AgNi2VS4 in P-42m, +1% biaxial strain in the (001) plane
functional: DFT-PBEsol
average in-plane stress (tensile positive): 1.030 GPa

MgZn2 in C2/c, +1.5% biaxial strain in the (001) plane, other dimensions held
functional: DFT-PBEsol
remark: doubtful
average in-plane stress (tensile positive): 2.037 GPa

FeRuSrO6 in P-31c, No. 163, -4.5% (0001) biaxial strain, out-of-plane dimension fixed
functional: DFT-r2SCAN
average in-plane stress (tensile positive): -17.60 GPa

Co3Pt2 in P-3m1, -1.5% biaxial strain in the (0001) plane
functional: DFT-PBEsol
average in-plane stress (tensile positive): -8.979 GPa

GaCoRuTa in F-43m, No. 216, (111) biaxial strain, ε = +2%
functional: DFT-r2SCAN
average in-plane stress (tensile positive): 7.991 GPa

Ba3IrO6 in C2/m, +1.2% biaxial strain in the (010) plane
functional: DFT-PBEsol
average in-plane stress (tensile positive): 1.708 GPa

In2Ag3Cu3 in R-3m, No. 166, (10-10) biaxial strain, ε = -1.5%
functional: DFT-PBEsol
average in-plane stress (tensile positive): -1.998 GPa

Mg4La4N4SO3 in Cm, +4.5% biaxial strain in the (001) plane, other dimensions held
functional: DFT-r2SCAN
average in-plane stress (tensile positive): 7.202 GPa

Ga3InN3Sb in Cm, No. 8, +2.4% (001) biaxial strain, out-of-plane dimension fixed
functional: AM05
average in-plane stress (tensile positive): 2.776 GPa

Ag2CoSc3 in P4/mmm, No. 123, (001) biaxial strain, ε = +2.25%
functional: DFT-PBEsol
average in-plane stress (tensile positive): 2.107 GPa

BiO2 in C2/c, No. 15, (100) biaxial strain, ε = -3%
functional: DFT-PBEsol
average in-plane stress (tensile positive): -5.391 GPa

Pt3Fe in I4/mmm, No. 139, (001) biaxial strain, ε = -1.5%
functional: r2SCAN+rVV10
average in-plane stress (tensile positive): -4.923 GPa

UCo2Ge2 in I4/mmm, +2.4% biaxial strain in the (001) plane
functional: DFT-PBEsol
average in-plane stress (tensile positive): 4.283 GPa

tetragonal WSrO4, -3.6% (110) biaxial strain, out-of-plane dimension fixed
functional: DFT-PBEsol
average in-plane stress (tensile positive): -7.077 GPa

Pt2RhFe5 in I4/mmm, No. 139, +2% (001) biaxial strain, out-of-plane dimension fixed
functional: DFT-PBEsol
average in-plane stress (tensile positive): 7.090 GPa

Cr2Ba3O8 in R-3m, No. 166, (10-10) biaxial strain, ε = +0.75%
functional: DFT-r2SCAN
average in-plane stress (tensile positive): 1.005 GPa

In2KCsF6 in R3, No. 146, +2.4% (10-10) biaxial strain, out-of-plane dimension fixed
functional: DFT-PBEsol
average in-plane stress (tensile positive): 1.541 GPa

AlPO4 in P6422, +2% biaxial strain in the (0001) plane
functional: DFT-r2SCAN
average in-plane stress (tensile positive): 2.387 GPa

Co2FeAl in Fm-3m, +1.6% biaxial strain in the (110) plane
functional: DFT-r2SCAN
average in-plane stress (tensile positive): 6.497 GPa

Zr3TiO8 in I-42m, +1.6% biaxial strain in the (001) plane
functional: DFT-PBEsol
average in-plane stress (tensile positive): 7.681 GPa

Mo4S3SeTe4 in P3m1, No. 156, (0001) biaxial strain, ε = +3%
functional: r2SCAN+rVV10
average in-plane stress (tensile positive): 5.356 GPa

Ru4RhHf5 in P4/mmm, No. 123, +2% (001) biaxial strain, out-of-plane dimension fixed
functional: DFT-r2SCAN
average in-plane stress (tensile positive): 9.328 GPa

ZnSc2Sb4 in P-4m2, No. 115, (001) biaxial strain, ε = -0.8%
functional: DFT-PBEsol
average in-plane stress (tensile positive): -0.913 GPa

Ta2Co2Al in P4/mbm, +3% biaxial strain in the (001) plane
functional: DFT-r2SCAN
average in-plane stress (tensile positive): 7.693 GPa